DFT results

| formula | system | theory | remark | result |
|---|---|---|---|---|
| Ru(0001)-p(2×2)-O (θ = 1/4, hcp sites) | surface Ru atom (bonded to 9 Ru, and to C of the adsorbate; 1.1 Å below the adsorbate-free surface's top heavy atom) beside reacted CF2 (split into CF (on Ru) and F (on Ru)), areal coverage of 0.99 per square nanometer | RPBE ΔSCF on r2SCAN+rVV10 geometries | its lab check passed, but had no case like this; other products may be lower | core-level Ru 3d5/2 binding energy (from the Fermi level, calibrated to one measured line) 279.64 eV; core-level Ru 3d5/2 binding-energy shift (relative to the substrate's own line) -0.36 eV |
| pristine RuAl(110) | surface Ru atom (bonded to 8 Al and 6 Ru; 2.1 Å below the surface's top heavy atom; one of 8 alike) | RPBE ΔSCF on r2SCAN+rVV10 geometries | its lab check passed, but had no case like this; its calibration, in a metal, may not carry over | core-level Ru 3d5/2 binding energy (from the Fermi level, calibrated to one measured line) 278.84 eV |